First-principles data

Task: estimate the PET-OMAD-S (machine-learned potential) result for Cu₅AuAg₂In₆Sn₂ (space group Fmm2) (+2.4% equibiaxial strain in (010)).
Answer: energy relative to the unstrained structure 4.865 meV per atom and direction-averaged in-plane stress σ_ip (positive for tension) 1.537 GPa